DFT results

Li₂TiO₃ [Cmmm]; DFT (PBEsol); frequency of the lowest Γ-point optical mode (negative values denote imaginary frequencies) -125.9 1/cm; ε∞ (isotropic average) 5.012; long-wavelength refractive index n∞ averaged over polarisation directions 2.239
B₂AsP [P4̄m2], 3 + 3 superlattice; DFT (r2SCAN) (remark: doubtful); ε∞ (isotropic average) 9.028; long-wavelength refractive index n∞ averaged over polarisation directions 3.005
YSc₂N [R3̄m]; DFT (PBEsol); frequency of the lowest Γ-point optical mode (negative values denote imaginary frequencies) 49.05 1/cm; phonon-limited basal-plane resistivity at 300 K 117.7 μΩ-cm; c-axis electron-phonon resistivity at 300 K 188.0 μΩ-cm; electron-phonon mass enhancement parameter λ 0.913; electron mean free path at 300 K 1.607 nm
BaAlAu2Ga [I-4m2], on the lattice of BaMgAu2Ga; HSE12; electronic DOS in a window of about ±0.2 eV centered on the Fermi energy 0.395 states/eV per atom